Calculated properties

- Zn₄Ru (I4/m, #87), (110) surface, film thickness 17.7 Å: rev-vdW-DF2 (remark: doubtful: it includes the strain energy of another functional's geometry) surface energy 1.15 J/m²
- RhEuSi₃ (I4mm, #107), (100) surface, film thickness 6.2 Å: DFT-r2SCAN (remark: doubtful: it includes the strain energy of another functional's geometry) surface energy 1.16 J/m²